{"compound": "Ni4Pt5", "space_group": "I4/mmm, No. 139", "system": "(110) face, 22.7 Å film", "method": "PBEsol", "surface formation energy [J/m2]": 2.21}
{"compound": "CO5Ti4", "space_group": "C2/m, No. 12", "method": "LDA+U", "density of electronic states g(E) within roughly 0.2 eV on either side of the Fermi level [states/eV per atom]": 0.364}
{"compound": "TiNiCu4Al2", "space_group": "Pmmm", "system": "neutral Ni-on-Ti antisite, 32-atom cell, from the pure elements", "method": "SCAN+rVV10", "remark": "doubtful: it includes the strain energy of another functional's geometry", "E_form [eV]": 0.39}
{"compound": "Ga3HfTl6Zr2", "space_group": "Fmmm, No. 69", "method": "rev-vdW-DF2", "density of electronic states g(E) within roughly 0.4 eV on either side of the Fermi level [states/eV per atom]": 0.379}
{"compound": "ZrSnS2Se2", "system": "Al substituting for Sn in a sheet, under -0.5% of biaxial strain in its plane, 16.7% Al", "method": "PBEsol", "thickness t measured between outermost atomic centres [Å]": 3.220, "average distance from the dopant site to its 6 nearest neighbors [Å]": 2.524, "relative variation of the area per atom [%]": 0.000}
{"compound": "Mg2AuAg", "space_group": "P4/mmm", "system": "neutral N interstitial, 32-atom cell", "method": "MS-PBEl", "density of electronic states g(E) within roughly 0.4 eV on either side of the Fermi level [states/eV per atom]": 0.284}
{"compound": "YSc3Al4N8", "space_group": "Cm", "method": "r2SCAN+D3(BJ)-ATM", "orientationally averaged electronic relative permittivity ε_r,∞": 7.123, "directionally averaged long-wavelength refractive index": 2.669}
{"compound": "Al2Ga4N5P", "space_group": "Cm, No. 8", "system": "neutral N vacancy (site 3 of 5), 36-atom cell, from the pure elements", "method": "HSE06", "remark": "doubtful: it includes the strain energy of another functional's geometry", "E_form [eV]": 4.16}
{"compound": "HgSiTe4Tl2", "space_group": "I-42m, No. 121", "system": "(001) face, 7.0 Å film", "method": "HSE06", "remark": "doubtful: it includes the strain energy of another functional's geometry", "surface formation energy [J/m2]": 0.56}
{"compound": "O2Ru", "space_group": "C2/m, No. 12", "system": "N substitutional on O (site 1 of 3), 1 in 24", "method": "PBEsol", "energy of substitution [eV]": 2.08}
{"compound": "InNi4Sn6", "space_group": "I-42m, No. 121", "system": "(001) face, 14.1 Å film", "method": "HSE06", "remark": "doubtful: it includes the strain energy of another functional's geometry", "surface formation energy [J/m2]": 0.54}
{"compound": "Hf2N2Ti", "space_group": "C2/m, No. 12", "method": "WC", "density of electronic states g(E) within roughly 0.2 eV on either side of the Fermi level [states/eV per atom]": 0.429}
{"compound": "HfTi4S10", "space_group": "P-3m1", "system": "neutral S vacancy (site 3 of 5), 45-atom cell, from the pure elements", "method": "rev-vdW-DF2", "remark": "doubtful: it includes the strain energy of another functional's geometry", "E_form [eV]": 2.43}
{"compound": "orthorhombic CaO3Zr", "system": "Mo substitutional on Ca, 1 in 8", "method": "HSE06", "a-axis length [Å]": 5.758, "b-axis length [Å]": 8.022, "lattice constant c [Å]": 5.560, "atomic volume change ΔΩ/Ω_0 [%]": -0.045}
{"compound": "C5Ta3W2", "space_group": "Immm, No. 71", "method": "MACE-MPA-0 (machine-learned potential)", "Hill shear modulus [GPa]": 168.4, "Young's modulus (Voigt–Reuss–Hill average) [GPa]": 439.3, "Poisson's ratio ν_H in the Hill approximation": 0.304, "polycrystalline longitudinal sound velocity [km/s]": 6.371, "transverse acoustic velocity v_T in polycrystalline form [km/s]": 3.378, "Debye temperature Θ_D from the average sound velocity [K]": 506.6}
{"compound": "NiAs-type PtSn", "space_group": "P63/mmc, No. 194", "system": "Cr substitutional on Sn, 1 in 16", "method": "r2SCAN", "energy of substitution [eV]": 1.18}
{"compound": "O2Sc", "space_group": "C2/m, No. 12", "system": "(010) face, 8.4 Å film", "method": "r2SCAN+D3(BJ)", "theoretical energy gap [eV]": 3.20}
{"compound": "Al2Co3W", "space_group": "P4/mmm, No. 123", "method": "r2SCAN", "mean atomic volume [Å^3/atom]": 11.7}
{"compound": "Al3Cr", "space_group": "I4/mmm, No. 139", "system": "Mo substitutional on Cr, 1 in 8", "method": "r2SCAN+rVV10", "energy of substitution [eV]": -0.37}
{"compound": "ZrS", "space_group": "P4/nmm", "system": "Ti substituting for Zr, 1 in 16", "method": "r2SCAN", "density of electronic states g(E) within roughly 0.4 eV on either side of the Fermi level [states/eV per atom]": 0.587}
{"compound": "GaHKP", "space_group": "P3m1, No. 156", "method": "HISS", "bulk modulus K [GPa]": 42}
{"compound": "ordered GaAlSTe1.5Se0.5", "space_group": "P1, No. 1", "method": "PBEsol", "hole eff. mass (directional harmonic avg.) [mₑ]": 0.437, "Hill shear modulus [GPa]": 17.94, "Young's modulus (Voigt–Reuss–Hill average) [GPa]": 44.06, "highest zone-center phonon frequency of the computed cell [cm⁻¹]": 460.0, "energy relative to the composition-weighted average of GaAlSSe2 and GaAlSTe2 in their Cc forms [meV atom⁻¹]": 8.998, "Poisson's ratio ν_H in the Hill approximation": 0.228}
{"compound": "Cd2SSe", "space_group": "Pmm2", "system": "Te substituting for S (site 2 of 2), 1 in 6", "method": "MACE-MPA-0 (machine-learned potential)", "energy of substitution [eV]": 0.43}
{"compound": "Cu5Zr", "space_group": "P6/mmm, No. 191", "system": "neutral Cu vacancy (12-fold site), 36-atom cell", "method": "TM", "density of electronic states g(E) within roughly 0.4 eV on either side of the Fermi level [states/eV per atom]": 0.718}